Simulation summary

We ran PET-OMAD-S+D3(BJ) (machine-learned potential) on BaB6 in Pm-3m, No. 221 ((110) biaxial strain, ε∥ = -3.6%, ε⊥ = 0) and found that its total energy per atom referenced to zero strain is 35.40 meV/atom and its mean biaxial stress (tension positive) is -15.92 GPa.
When InB5P6 in Amm2 is calculated with PBE+D3(BJ), the volume per atom is 16.9 Å³/atom.